{"formula": "orthorhombic RbTlAu₂I₄", "sg": "I222, No. 23", "xc": "r2SCAN shifted to the HSE06 gap+SOC", "refractive index at 589 nm (along a)": 2.56, "refractive index at 589 nm (along b)": 2.51, "refractive index at 589 nm (along c)": 2.30}
{"formula": "monoclinic LiZnBr₃", "sg": "P2₁/m, No. 11", "xc": "r2SCAN+rVV10 shifted to the HSE06 gap", "refractive index at 589 nm (along c)": 1.85, "refractive index at 589 nm (along b)": 1.86, "refractive index at 589 nm (perpendicular to the bc plane)": 1.87}